First-principles data

r2SCAN meta-GGA run on V4MnFe (space group C2/m) finished: ⟨q_Bader⟩(V) = 0.40 e, ⟨q_Bader⟩(Mn) = -0.71 e, ⟨q_Bader⟩(Fe) = -0.90 e
r2SCAN meta-GGA run on X2-Er2SiO5 (space group #15) finished: energy spacing of the two uppermost valence bands = 0.08 eV
r2SCAN+rVV10 run on Rb2PtTeS (space group #44) finished: mh* (∥ a) = 0.44 m₀, effective hole mass along the crystallographic c axis = 2.2 m₀, b-axis hole effective mass = 20 m₀
r2SCAN meta-GGA run on Ti4MnPt5 (space group #47) finished: electronic density of states N(EF) with SO coupling = 0.61 per eV per atom, atomisation energy per atom including spin-orbit effects = 5.68 eV/atom
r2SCAN meta-GGA run on K2Zr(NH2)6 (space group #167) finished: effective mass of electrons = 1.30 m₀
r2SCAN meta-GGA run on LaPt3Si (space group #107) finished: ωp = 3.59 eV, rms Fermi velocity ⟨v_F²⟩^(1/2) = 4.05 ×10⁵ m/s, resistivity–mean free path product (ρλ) = 16.5 ×10⁻¹⁶ Ω m², smallest intraband plasma frequency = 3.26 eV, ωp,max = 4.16 eV, best-axis ρλ = 12.8 ×10⁻¹⁶ Ω m²
HSE06 hybrid DFT run on AgGa(SeO3)2 (space group #62) finished: computed energy band gap = 4.87 eV
HSE06 hybrid DFT run on Ba2SiTe2S2 (space group P21/m) finished: computed energy band gap = 2.29 eV
r2SCAN meta-GGA run on Sr2RhPtAl4 (space group #38) finished: shear modulus of elasticity = 37.7 GPa, modulus of elasticity = 94.1 GPa, Poisson's ratio (μ) = 0.25, crystal density = 5.42 g/cc, bulk modulus (K) = 58.9 GPa, elastic anisotropy index Aᵁ = 0.83
r2SCAN meta-GGA run on NiCu (space group #129) finished: ωp = 6.39 eV, rms Fermi velocity ⟨v_F²⟩^(1/2) = 5.30 ×10⁵ m/s, resistivity–mean free path product (ρλ) = 7.96 ×10⁻¹⁶ Ω m², smallest intraband plasma frequency = 6.24 eV, ωp,max = 6.46 eV, best-axis ρλ = 7.48 ×10⁻¹⁶ Ω m²
r2SCAN meta-GGA run on FePd12Cu3 (space group #123) finished: fractional change in magnetic moment per fractional change in volume = 1.76, bulk modulus (K) = 179 GPa
r2SCAN meta-GGA run on Ga2Al2Sn (space group P4/mbm) finished: width of the photon-energy range with hyperbolic dispersion = 0.00 eV, mean imaginary part of the interband dielectric function from 800 to 2500 nm = 140
r2SCAN meta-GGA run on Zr2Pt2Ge (space group P4/mbm) finished: closest Zr–Pt contact distance = 2.69 Å, closest Pt–Ge contact distance = 2.89 Å
r2SCAN meta-GGA run on Ir3PtGe4 (space group #6) finished: ΔHf = -0.40 eV/atom
r2SCAN meta-GGA run on Ba12Cl5F19 (space group #189) finished: electron mass m* in the basal (ab) plane = 0.84 m₀, me* along c = 0.51 m₀
r2SCAN+rVV10 run on Ra2US6 (space group #137) finished: conduction-band density-of-states effective mass = 5.4 m₀, effective density of states in the conduction band at 300 K = 3.2e+20 per cm³, energy difference from the first conduction band to the next with the same spin = 0.00 eV, ΔE from CBM to opposite-spin CBM = 0.26 eV, hole effective mass mh* = 3.1 m₀, hole DOS mass mdh = 3.3 m₀
r2SCAN meta-GGA run on NiRhPt2 (space group #139) finished: Ni 3d partial density of states at the Fermi level per eV per Ni atom = 1.37, Rh 4d partial density of states at the Fermi level per eV per Rh atom = 1.16, Pt 5d partial density of states at the Fermi level per eV per Pt atom = 0.89
r2SCAN meta-GGA run on Ba3Ga2HfO8 (space group #164) finished: incompressibility = 107 GPa
r2SCAN+U run on Ba3Sn2VO9 (space group C2/m) finished: net magnetization = 0.00 μB/atom
r2SCAN meta-GGA run on CaMgIr (space group #189) finished: unscreened Drude plasma energy = 3.09 eV, smallest principal Drude plasma energy ħω_p = 2.97 eV, position of the lowest plasmon resonance = 8.59 eV, Q_LSP (−ε′/ε″) at 633 nm = 0.30, percentage of solar radiation absorbed by an opaque slab = 42 %, visible transmittance T_vis at a film thickness of 10 nm = 29 %
r2SCAN meta-GGA run on TaNbGaC (space group #187) finished: L* (CIELAB colour) = 74, a* value = 1, color parameter b* = -2, CIELAB chroma C* = 2
r2SCAN+U run on Na3CrCl6 (space group P-31c) finished: Cl NQCC (absolute value) = 22.6 MHz, frequency of the uppermost Cl NQR line = 11.3 MHz
r2SCAN meta-GGA run on Ca2AuO2Cl (space group #166) finished: Vzz at the Ca nucleus = 5.67 ×10²¹ V/m², Ca-site field-gradient asymmetry parameter = 0.00, Ca NQCC (absolute value) = 5.60 MHz, frequency of the uppermost Ca NQR line = 1.20 MHz, Vzz at the O nucleus = 9.95 ×10²¹ V/m², O-site field-gradient asymmetry parameter = 0.00
r2SCAN meta-GGA run on InSe2O5F (space group C2221) finished: closest Se–O contact distance = 1.67 Å, closest In–F contact distance = 2.12 Å